6-atom antimony cluster adsorbed on the α-cristobalite SiO2(101) surface bearing 2.4 trimethylsiloxy and 2.4 OH groups per nm², minimum-energy piled-up or vertical arrangement / r²SCAN+rVV10 (remark: may include a change of the surface itself) / r_min(Sb-Sb) within the cluster: 2.84 angstrom / closest contact with a surface H atom: 2.93 angstrom / cluster charge by Bader (QTAIM) partitioning: 0.09 e / Hirshfeld net spin population N↑ − N↓ of the cluster: 0.0 μB / cluster/support interaction energy with the isolated cluster kept at its adsorbed geometry (positive for attraction): 0.65 eV